crystal  space group  method  result
Mg2CdZn2S5  I-4m2  DFT (r2SCAN)  electrons per atom (filled shells, Cd 4d) 10; band centre from the valence band top (filled shells, Cd 4d) -7.36 eV; electrons per atom (filled shells, Zn 3d) 10; band centre from the valence band top (filled shells, Zn 3d) -5.71 eV; electrons per atom (filled shells, S 3p) 5.3; band centre from the valence band top (filled shells, S 3p) -1.92 eV
lanthanum aluminum carbide La3AlC3  Pmma  r2SCAN+rVV10  electrons per atom (filled shells, C 2p) 3.1; band centre from the Fermi level (filled shells, C 2p) -3.47 eV
scandium zirconium germanide ScZr2Ge2  P4/mbm  DFT (r2SCAN)  electrons per atom (filled shells, Sc 3d) 1.8; band centre from the Fermi level (filled shells, Sc 3d) -1.39 eV; electrons per atom (filled shells, Zr 4d) 3.2; band centre from the Fermi level (filled shells, Zr 4d) -1.86 eV; electrons per atom (filled shells, Ge 4s) 1.3; band centre from the Fermi level (filled shells, Ge 4s) -8.92 eV
Li4GeTcO6  C2  DFT (r2SCAN)  electrons per atom (filled shells, Ge 4s) 0.6; band centre from the valence band top (filled shells, Ge 4s) -8.35 eV; electrons per atom (filled shells, Ge 4p) 0.9; band centre from the valence band top (filled shells, Ge 4p) -5.81 eV; electrons per atom (filled shells, Tc 4d) 4.8; band centre from the valence band top (filled shells, Tc 4d) -3.29 eV
Tb4PtGa12  Im-3m  DFT (r2SCAN)  electrons per atom (filled shells, Ga 4p) 2.0; band centre from the Fermi level (filled shells, Ga 4p) -3.52 eV
cesium plutonium oxide Cs5PuO6  C2/m  r2SCAN+U  electrons per atom (filled shells, Cs 5p) 5.9; band centre from the valence band top (filled shells, Cs 5p) -7.74 eV; electrons per atom (filled shells, Pu 6d) 1.7; band centre from the valence band top (filled shells, Pu 6d) -2.52 eV; electrons per atom (filled shells, Pu 5f) 4.7; band centre from the valence band top (filled shells, Pu 5f) -1.45 eV
MnRu2  Cm  DFT (r2SCAN)  electrons per atom (filled shells, Mn 3d) 5.6; band centre from the Fermi level (filled shells, Mn 3d) -2.92 eV; electrons per atom (filled shells, Ru 4d) 7.3; band centre from the Fermi level (filled shells, Ru 4d) -2.99 eV
lanthanum zirconium silicide LaZr2Si4  Immm  DFT (r2SCAN)  electrons per atom (filled shells, La 5d) 2.5; band centre from the Fermi level (filled shells, La 5d) -3.14 eV; electrons per atom (filled shells, La 4f) 0.2; band centre from the Fermi level (filled shells, La 4f) -2.15 eV; electrons per atom (filled shells, Zr 4d) 3.2; band centre from the Fermi level (filled shells, Zr 4d) -2.40 eV
strontium magnesium iridium silicide SrMgIr2Si  P4/nmm  DFT (r2SCAN)  electrons per atom (filled shells, Ir 5d) 8.5; band centre from the Fermi level (filled shells, Ir 5d) -2.54 eV; electrons per atom (filled shells, Si 3p) 2.9; band centre from the Fermi level (filled shells, Si 3p) -4.15 eV
intermetallic In2Bi  I4/mmm  r2SCAN+rVV10  electrons per atom (filled shells, In 5s) 1.4; band centre from the Fermi level (filled shells, In 5s) -4.51 eV; electrons per atom (filled shells, In 5p) 1.6; electrons per atom (filled shells, Bi 6s) 1.8; band centre from the Fermi level (filled shells, Bi 6s) -10.63 eV; electrons per atom (filled shells, Bi 6p) 3.0
nickel ruthenium antimonide NiRu3Sb8  P2/m  DFT (r2SCAN)  electrons per atom (filled shells, Sb 5p) 3.2; band centre from the Fermi level (filled shells, Sb 5p) -3.55 eV
intermetallic ScMg2Pd2Ga  Pmc2_1  DFT (r2SCAN)  electrons per atom (filled shells, Ga 4p) 2.7; band centre from the Fermi level (filled shells, Ga 4p) -2.95 eV
NpIBrF  R3m  r2SCAN+rVV10  electrons per atom (filled shells, Np 6d) 1.3; band centre from the valence band top (filled shells, Np 6d) -4.03 eV; electrons per atom (filled shells, Np 5f) 4.2; band centre from the valence band top (filled shells, Np 5f) -0.14 eV; electrons per atom (filled shells, I 5p) 5.2; band centre from the valence band top (filled shells, I 5p) -2.16 eV
copper ruthenium oxide CuRuO3  Im-3  r2SCAN+U  electrons per atom (filled shells, Cu 3d) 9.4; band centre from the Fermi level (filled shells, Cu 3d) -3.79 eV; electrons per atom (filled shells, Ru 4d) 5.9; band centre from the Fermi level (filled shells, Ru 4d) -4.06 eV; electrons per atom (filled shells, O 2p) 4.9; band centre from the Fermi level (filled shells, O 2p) -4.92 eV
intermetallic NiSnBi  R-3m  r2SCAN+rVV10  electrons per atom (filled shells, Ni 3d) 8.9; band centre from the Fermi level (filled shells, Ni 3d) -2.05 eV; electrons per atom (filled shells, Sn 5s) 1.4; band centre from the Fermi level (filled shells, Sn 5s) -7.81 eV; electrons per atom (filled shells, Sn 5p) 2.7; band centre from the Fermi level (filled shells, Sn 5p) -3.87 eV
vanadium oxide VO2  C2/m  r2SCAN+U  electrons per atom (filled shells, V 3d) 2.9; band centre from the valence band top (filled shells, V 3d) -3.97 eV; electrons per atom (filled shells, O 2p) 4.9; band centre from the valence band top (filled shells, O 2p) -4.27 eV
CdC2O4·3H2O  P-1  r2SCAN+rVV10  electrons per atom (filled shells, Cd 4d) 10; band centre from the valence band top (filled shells, Cd 4d) -5.69 eV; electrons per atom (filled shells, H 1s) 0.4; band centre from the valence band top (filled shells, H 1s) -6.72 eV; electrons per atom (filled shells, C 2p) 1.9; band centre from the valence band top (filled shells, C 2p) -6.19 eV
C18H54B2P2Si4  P-1  r2SCAN+rVV10  electrons per atom (filled shells, H 1s) 0.8; band centre from the valence band top (filled shells, H 1s) -4.59 eV
C6H8Cl3NO  P2_1/c  r2SCAN+rVV10  electrons per atom (filled shells, C 2p) 2.7; band centre from the valence band top (filled shells, C 2p) -5.01 eV; electrons per atom (filled shells, H 1s) 0.5; band centre from the valence band top (filled shells, H 1s) -6.73 eV; electrons per atom (filled shells, O 2p) 5.0; band centre from the valence band top (filled shells, O 2p) -4.25 eV
K2HgGeBr6  R3  r2SCAN+rVV10  electrons per atom (filled shells, Ge 4p) 1.7; electrons per atom (filled shells, Br 4p) 5.5; band centre from the valence band top (filled shells, Br 4p) -2.33 eV
zirconium gold gallium carbide Zr4AuGaC2  P-6m2  DFT (r2SCAN)  electrons per atom (filled shells, Zr 4d) 2.9; band centre from the Fermi level (filled shells, Zr 4d) -2.55 eV; electrons per atom (filled shells, Au 5d) 9.6; band centre from the Fermi level (filled shells, Au 5d) -4.84 eV; electrons per atom (filled shells, Ga 4s) 1.3; band centre from the Fermi level (filled shells, Ga 4s) -5.69 eV
Ba2In5Ga3  P-4m2  DFT (r2SCAN)  electrons per atom (filled shells, Ga 4s) 1.2; band centre from the Fermi level (filled shells, Ga 4s) -6.34 eV; electrons per atom (filled shells, Ga 4p) 2.3; band centre from the Fermi level (filled shells, Ga 4p) -3.01 eV
sodium lanthanum indium chloride NaLaIn2Cl6  R3  r2SCAN+rVV10  electrons per atom (filled shells, La 5d) 1.5; electrons per atom (filled shells, La 4f) 0.2; band centre from the valence band top (filled shells, La 4f) -1.98 eV; electrons per atom (filled shells, In 5s) 1.9; band centre from the valence band top (filled shells, In 5s) -1.66 eV; electrons per atom (filled shells, In 5p) 0.7
lanthanum nickel rhodium boride LaNiRh2B  P4/mmm  DFT (r2SCAN)  electrons per atom (filled shells, Rh 4d) 8.3; band centre from the Fermi level (filled shells, Rh 4d) -3.08 eV; electrons per atom (filled shells, B 2p) 2.5; band centre from the Fermi level (filled shells, B 2p) -4.64 eV
intermetallic CaPd2Sn2  P4/nmm  DFT (r2SCAN)  electrons per atom (filled shells, Pd 4d) 9.4; band centre from the Fermi level (filled shells, Pd 4d) -3.39 eV; electrons per atom (filled shells, Sn 5s) 1.5; band centre from the Fermi level (filled shells, Sn 5s) -7.62 eV; electrons per atom (filled shells, Sn 5p) 3.0; band centre from the Fermi level (filled shells, Sn 5p) -2.93 eV
C10H8Br4CdN2  P2_1/c  r2SCAN+rVV10  electrons per atom (filled shells, N 2p) 3.6; band centre from the valence band top (filled shells, N 2p) -4.30 eV; electrons per atom (filled shells, H 1s) 0.7; band centre from the valence band top (filled shells, H 1s) -6.01 eV; electrons per atom (filled shells, Cd 4d) 10; band centre from the valence band top (filled shells, Cd 4d) -6.78 eV
lithium aluminum nitride Li3AlN2  Ia-3  DFT (r2SCAN)  electrons per atom (filled shells, Al 3p) 1.0; band centre from the valence band top (filled shells, Al 3p) -2.73 eV; electrons per atom (filled shells, N 2p) 4.8; band centre from the valence band top (filled shells, N 2p) -1.57 eV
LaCo2As2  P4/nmm  DFT (r2SCAN)  electrons per atom (filled shells, La 5d) 2.3; electrons per atom (filled shells, La 4f) 0.2; band centre from the Fermi level (filled shells, La 4f) -1.75 eV; electrons per atom (filled shells, Co 3d) 8.0; band centre from the Fermi level (filled shells, Co 3d) -1.62 eV; electrons per atom (filled shells, As 4s) 1.5
C13H14O3S2  P21  r2SCAN+rVV10  electrons per atom (filled shells, S 3p) 2.6; band centre from the valence band top (filled shells, S 3p) -4.28 eV
potassium neptunium hafnium oxide K2NpHfO6  Fm-3m  r2SCAN+U  electrons per atom (filled shells, K 3p) 6.0; band centre from the valence band top (filled shells, K 3p) -11.32 eV; electrons per atom (filled shells, Np 6d) 1.7; band centre from the valence band top (filled shells, Np 6d) -2.89 eV; electrons per atom (filled shells, Np 5f) 3.5; band centre from the valence band top (filled shells, Np 5f) -1.35 eV
intermetallic CaScGa2Al2  P-3m1  DFT (r2SCAN)  electrons per atom (filled shells, Al 3p) 2.3; band centre from the Fermi level (filled shells, Al 3p) -3.38 eV
intermetallic Sc3Ag2In4  C2/m  DFT (r2SCAN)  electrons per atom (filled shells, In 5p) 2.5; band centre from the Fermi level (filled shells, In 5p) -2.84 eV